{"compound": "Co2HfSi2", "space_group": "I4/mmm, No. 139", "system": "Li replacing Hf, 1 out of 5", "method": "DFT-PBEsol", "substitution energy [eV]": 2.2}
{"compound": "BaNb7O9", "space_group": "P4/mmm, No. 123", "system": "Zn replacing Nb (site 3 of 3), 1 out of 14", "method": "DFT-HSE06", "remark": "doubtful: it includes the strain energy of another functional's geometry", "substitution energy [eV]": 2.8}
{"compound": "Mg7NiO8", "space_group": "P4/mmm, No. 123", "system": "In replacing Mg (site 3 of 4), 1 out of 28", "method": "r2SCAN+rVV10", "substitution energy [eV]": 4.6}
{"compound": "NiCu8Al3", "space_group": "C2, No. 5", "system": "Li replacing Cu (site 5 of 5), 1 out of 32", "method": "vdW-DF2", "remark": "doubtful: it includes the strain energy of another functional's geometry", "substitution energy [eV]": -0.3}